## As2CaMn2 (No. 164)
r2SCAN results
calcium electric field gradient (Vzz): -0.21 ×10²¹ V/m²
Ca quadrupolar asymmetry parameter ηQ: 0.00
Ca quadrupolar coupling magnitude: 0.210 MHz
highest nuclear quadrupole resonance frequency of calcium: 0.045 MHz
manganese electric field gradient (Vzz): -1.13 ×10²¹ V/m²
Mn quadrupolar asymmetry parameter ηQ: 0.00

## AsNa3Se3 (No. 198)
r2SCAN+rVV10 results
conduction-band density-of-states effective mass: 14 m_e
effective density of states in the conduction band at 300 K: 1.3e+21 cm^-3
energy of the next conduction band above the lowest one: 0.00 eV
effective mass of holes: 4.9 m_e
valence-band density-of-states effective mass: 12 m_e
valence band effective density of states Nv at 300 K: 9.8e+20 cm^-3

## Ge2MgPdSr (No. 119)
r2SCAN results
shear elastic modulus: 44.6 GPa
modulus of elasticity in tension: 111 GPa
Poisson's ratio ν: 0.24
mass density: 5.81 g/cm3
bulk modulus: 71.8 GPa
elastic anisotropy index Aᵁ: 0.10

## Ac2CoLiO6 (No. 139)
r2SCAN+U results
net spin moment: 0.0 Bohr magnetons per atom